First-principles data

a fit to the RPA's screening (on r2SCAN's bands) predicts that anduoite (RuAs₂) has a range-separation parameter μ of 1.43 Å⁻¹.